{"formula": "Si(111), with one H on each top Si atom, after replacing 2.6 H per nm² by Br", "case": "1.15 nm² cell", "xc": "r2SCAN+rVV10", "remark": "from a provisional projection", "ICOHP(Br-Si), mean for added Br bonded to 1 Si [eV]": -6.04, "mean bromine–silicon bond order (ICOBI) for added bromine bound to 1 Si": 0.89}